When tetragonal Ca-Mn-Ga compound Ca₂Mn₅Ga₃ in I4/mmm, #139 is calculated with DFT-r2SCAN, the volume is 19.2 Å³/atom.